Computed values

rVV10 gives a 2D slab of MoReSe4 (space group Pmmn) (2 ML) a cleavage energy of 0.5 J m-2.
mBEEF predicts that Sb_Ge in Ba4GeP (space group Fddd) (sublattice concentration 1/4) has an electronic DOS in a window of about ±0.4 eV centered on the Fermi energy of 0.527 states/eV per atom.
r2SCAN gives B4Zr3 (space group Immm) a lattice constant a of 3.212 Å, a cell length b of 3.553 Å and a lattice parameter c of 14.89 Å.
HSE06 predicts that V_Ba[0] in AlBaPd2 (space group R-3m) (52-atom cell, μi = μi(pure element)) (remark: doubtful: it includes the strain energy of another functional's geometry) has a defect formation enthalpy ΔHf of 2.8 eV.